Simulation summary

[PBEsol ΔSCF on r2SCAN+rVV10 geometries] clean AlN(10-10), C atom (in C2H5S; bonded to 3 H and C) of reacted EtSH (split into C2H5S (on Al) and H (on N)), surface coverage 1.08 nm⁻² (remark: not checked against measurements; other products may be lower): C 1s core-level shift vs. C bonded to 3 H and C in gaseous EtSH = -1.31 eV
[HSE06 ΔSCF on r2SCAN+rVV10 geometries] a-InGaZnO4 (6.9 OH/nm²), C atom (bonded to 3 H and C) of intact adsorbed EtSH, surface coverage 0.86 nm⁻² (remark: not checked against measurements; one small patch, and a learned potential made the glass; the surface is metastable, as it has a lower form): C 1s core-level shift vs. C bonded to 3 H and C in gaseous EtSH = -0.39 eV